Simulation summary

| formula | functional | remark | log10(k_1/s⁻¹), forward step, T = 200 °C | log10(k_1/s⁻¹), forward step, T = 300 °C | log10(k_1/s⁻¹), forward step, T = 400 °C | log10 k_b (s⁻¹ per site, unit coverages) at 300 °C |
|---|---|---|---|---|---|---|
| CH₂CHCH₂O(a) → CH₂CHCH₂(a) + O(a) on the Ru(0001) facet | harmonic transition-state theory on r2SCAN+rVV10//rev-vdW-DF2 | the same calculation in rev-vdW-DF2 missed its lab check on barriers | 6.3 | 7.6 | 8.5 | -3.1 |